* CdSiSb₂ [#122]: r2SCAN meta-GGA bulk modulus 51 GPa